Simulation summary

* trigonal Au2 Bi1 Ca2 P1 (P3m1), external pressure of 4 GPa: MACE-MPA-0 (machine-learned potential) (remark: without LO-TO splitting) ω_max(Γ) 209 cm⁻¹
* orthorhombic Ru1 Ti1 W2 (Immm): r2SCAN intrinsic resistivity at 300 K 11.0 micro-ohm cm